DFT results

Cl-site S (SCl) in LiAgCl2 (space group No. 122) (1/16 substitution) was studied in HSE06, where its substitution energy E_sub equals 2.51 eV.
Cd substituting for Mg (next to 4 Ir, 4 Mg and 3 Si) in Mg3Ir2ZnSi2 (space group P3m1) (1 in 12) was studied in PBEsol, where its substitution energy E_sub equals 0.53 eV.
Within PBEsol, Sn-site Bi (BiSn) (site 2 of 2) in CaLaRu2Sn2 (space group No. 99) (1/8 substitution) is found to have a substitution energy E_sub of 0.31 eV.
Within PBEsol, C-site P (P_C) (next to 3 Ta and 3 V) in Ta3V2C5 (space group No. 12) (1/15 substitution) is found to have a substitution energy E_sub of 0.80 eV.
F-site Cl (ClF) (3-fold site) in β-Na2ThF6 (1/18 substitution) was studied in rMS-RPBEl (remark: doubtful: it includes the strain energy of another functional's geometry), where its substitution energy E_sub equals 2.31 eV.
Within PBEsol, C substituting for N in FeRhCo2N (space group P2/m) (1 in 6) is found to have a substitution energy E_sub of 0.96 eV.
Na-site Pb (PbNa) (site 2 of 2) in Na2TaBiO6 (space group No. 146) (1/8 substitution) was studied in PET-MAD-S 1.6 (machine-learned potential), where its substitution energy E_sub equals 1.29 eV.
Lu-site Zr (ZrLu) (site 3 of 4) in Sr3Lu4O9 (space group No. 146) (1/8 substitution) was studied in WC (remark: doubtful: it includes the strain energy of another functional's geometry), where its substitution energy E_sub equals 1.21 eV.
Within PBEsol, Ga substituting for B in Mg2B (space group P-3m1) (1 in 18) is found to have a substitution energy E_sub of 1.83 eV.
Within PBEsol, Pt-site vanadium in CaF2-type platinum dialuminide (1/8 substitution) is found to have a substitution energy E_sub of 4.69 eV.
Within PBEsol, Ti-site Cr (CrTi) in tetragonal lead titanate (1/8 substitution) is found to have a substitution energy E_sub of 4.20 eV.
Within HSE06, Pd-site Zn (ZnPd) in NbRh2Pd (space group No. 123) (1/8 substitution) (remark: doubtful: it includes the strain energy of another functional's geometry) is found to have a substitution energy E_sub of -0.28 eV.
Hf-site Na (NaHf) (site 3 of 3) in Hf5Ti2C7 (space group No. 2) (1/10 substitution) was studied in r2SCAN+D3(BJ), where its substitution energy E_sub equals 7.20 eV.
P-site S (SP) in cobalt phosphoselenide (space group No. 29) (1/8 substitution) was studied in r2SCAN+rVV10, where its substitution energy E_sub equals 0.48 eV.
Sr-site K (KSr) (16-fold site) in Sr5Ga9 (space group No. 166) (1/10 substitution) was studied in r2SCAN+SOC (remark: doubtful: it includes the strain energy of another functional's geometry), where its substitution energy E_sub equals 1.20 eV.
Within HSE06, Br substituting for S (next to 1 Cr, 2 Ga and 1 Mg) in MgCrGaS4 (space group Imma) (1 in 16) is found to have a substitution energy E_sub of 0.50 eV.